| Compound | Space group | Functional | Remark | B/G | Longitudinal acoustic velocity [km/s] | Transverse elastic wave velocity v_t [km/s] | Mean sound speed [km/s] | Θ_D [K] | κ_L,min [W/(m·K)] |
|---|---|---|---|---|---|---|---|---|---|
| IrNi₂Zn₃ | P3̄m1, No. 164 | DFT (r2SCAN) | metallic, and in good metals electrons carry most of the heat | 2.66 | 4.99 | 2.50 | 2.80 | 361 | 1.0 |
| Fe₂Hf₃Ir | P4/mmm, No. 123 | DFT (r2SCAN) | metallic, and in good metals electrons carry most of the heat | 2.33 | 4.38 | 2.29 | 2.56 | 301 | 0.78 |
| AgBaF₄ | C2/c, No. 15 | DFT (r2SCAN) | - | 2.30 | 2.99 | 1.57 | 1.76 | 206 | 0.53 |
| As₂Cu₃Na₂Rb | R3̄m, No. 166 | DFT (r2SCAN) | - | 1.53 | 3.48 | 2.06 | 2.28 | 244 | 0.54 |
| GdH₂I₄Y | P6̄m2, No. 187 | r2SCAN+rVV10 | - | 1.63 | 2.87 | 1.67 | 1.85 | 184 | 0.39 |
| MoV₂W₄ | P1, No. 1 | DFT (r2SCAN) | metallic, and in good metals electrons carry most of the heat | 2.37 | 5.44 | 2.83 | 3.17 | 381 | 1.0 |
| Ag3Au4In2 | C2/m | DFT (r2SCAN) | metallic, and in good metals electrons carry most of the heat | 5.86 | 3.19 | 1.19 | 1.35 | 153 | 0.45 |
| BaGeO₆Te | P3̄1c, No. 163 | DFT (r2SCAN) | - | 2.15 | 5.62 | 3.01 | 3.37 | 409 | 1.1 |